DFT results

When the Mn atom at a Σ9 [1-10] asymmetric tilt boundary with (111)/(-1-15) boundary planes in fcc Cu (one solute per 1.00 nm² of GB, occupying the most loosely packed Cu site) is calculated with r2SCAN meta-GGA (remark: this method missed its lab check), the segregation energy relative to a substitutional site in bulk Cu (negative = favorable segregation) is -0.26 eV.